DFT results

* TaSiGe in P3112, -0.8% uniaxial strain along [0001]: DFT-HSE06 DOS near EF (about ±0.2 eV) 0.280 states/eV per atom, elastic strain energy 1.384 meV/atom, uniaxial stress σ (positive in tension) -3.764 GPa
* CoCu3Sn4 in P4/mmm: DFT-r2SCAN DOS near EF (about ±0.2 eV) 0.543 states/eV per atom
* Ti2PdNiSi4 in Pm, -2.4% [010] uniaxial strain: rev-vdW-DF2 DOS near EF (about ±0.2 eV) 0.410 states/eV per atom
* Rh3Zn2Bi in P-3m1: PBEsol+SOC DOS near EF (about ±0.2 eV) 0.515 states/eV per atom
* FeCo4Pt in P6/mmm, [0001]–[11-20] shear strain: +1.5%: DFT-PBEsol DOS near EF (about ±0.2 eV) 0.800 states/eV per atom, DOS spin polarization near EF -65.87 %, largest local spin magnetic moment μ_spin 2.677 μ_B, elastic strain energy 0.432 meV/atom, shear stress component 0.807 GPa
* ScNiBi2 in P4/nmm, on the lattice of GdNiBi2: PBEsol+SOC DOS near EF (about ±0.2 eV) 0.654 states/eV per atom
* Nb2WCo4Ag in Pmmm, lattice fixed to that of Nb2WCo4Ni: rev-vdW-DF2 DOS near EF (about ±0.2 eV) 0.874 states/eV per atom
* Zr3V in Cmcm, lattice fixed to that of Nb3V: DFT-r2SCAN DOS near EF (about ±0.2 eV) 1.162 states/eV per atom
* SrCu3 in R-3m: DFT-PBEsol DOS near EF (about ±0.2 eV) 0.396 states/eV per atom, average Fermi velocity 6.273 10⁵ m/s
* NbMoPtAl5 in Pmm2: r²SCAN+SOC DOS near EF (about ±0.2 eV) 0.411 states/eV per atom
* MnNi2 in Cm: DFT-PBEsol DOS near EF (about ±0.2 eV) 1.047 states/eV per atom, largest local spin magnetic moment μ_spin 2.850 μ_B
* D019 Ti3In in P6_3/mmc, -0.5% [1-100] uniaxial strain: DFT-r2SCAN DOS near EF (about ±0.2 eV) 0.866 states/eV per atom, elastic strain energy 0.239 meV/atom, uniaxial stress σ (positive in tension) -0.632 GPa
* Ti2STe3 in Pm: DFT-HSE06 DOS near EF (about ±0.2 eV) 0.175 states/eV per atom
* Sr2Zn3Ga4Pb in P-4m2: WC DOS near EF (about ±0.2 eV) 0.336 states/eV per atom
* Sc2CoIn in P4/mmm: DFT-HSE06 DOS near EF (about ±0.2 eV) 0.328 states/eV per atom, DOS spin polarization near EF -12.42 %, largest local spin magnetic moment μ_spin 1.697 μ_B
* BaYPb in I4/mmm: WC DOS near EF (about ±0.2 eV) 0.463 states/eV per atom
* VNi7 in Fm-3m, (001) biaxial strain, ε = +3%: DFT (LDA) DOS near EF (about ±0.2 eV) 1.324 states/eV per atom, DOS spin polarization near EF -22.51 %, largest local spin magnetic moment μ_spin 0.363 μ_B
* Ba2Zr2N5 in P4/mmm, lattice fixed to that of Ba2Zr2O5: DFT-PBEsol DOS near EF (about ±0.2 eV) 0.832 states/eV per atom, shear modulus (VRH average) 43.65 GPa, VRH-averaged elastic modulus E 118.7 GPa, elastic stiffness coefficient c11 217.9 GPa, elastic stiffness coefficient c12 141.2 GPa, elastic stiffness coefficient c13 110.5 GPa
* Hf2NbSe2Te4 in P3m1, (0001) in-plane biaxial strain of +4.5%, no out-of-plane cell relaxation: MN12-SX DOS near EF (about ±0.2 eV) 0.200 states/eV per atom
* ScHfGa4 in F-43m, lattice fixed to that of ScHfAl4: DFT-r2SCAN DOS near EF (about ±0.2 eV) 0.354 states/eV per atom
* Fe2Ga2S5 in P-3m1: BEEF-vdW (remark: not the ground state) DOS near EF (about ±0.2 eV) 0.740 states/eV per atom, DOS spin polarization near EF -64.14 %, largest local spin magnetic moment μ_spin 3.335 μ_B
* Y2Ni2Zn in Immm: DFT-r2SCAN DOS near EF (about ±0.2 eV) 0.629 states/eV per atom
* U2NiZnSn2 in P-6m2, (0001) biaxial strain, ε = +1%: WC DOS near EF (about ±0.2 eV) 1.334 states/eV per atom, DOS spin polarization near EF 28.92 %, largest local spin magnetic moment μ_spin 2.015 μ_B
* IrNi5 in P-62m: DFT-HSE06 DOS near EF (about ±0.2 eV) 0.317 states/eV per atom, DOS spin polarization near EF -24.86 %, largest local spin magnetic moment μ_spin 1.033 μ_B